Calculated properties

plasma-free ALD of Pt onto Pt(111) from (η5-CH3C5H4)Pt(CH3)3 and N₂H₄, dosed in that order (doses: 10 Pa for 2 s then 100 Pa for 10 s, with 5 s purges) was studied in a mean-field microkinetic model on optB88-vdW//rev-vdW-DF2 (worse than guessing on published processes) (remark: this model missed its lab check; the model has no sink for the precursor's carbon, so any that stays limits growth; self-limited growth, with solid C favoured), where its net per-cycle Pt growth at 400 °C equals 1.3 atoms/nm².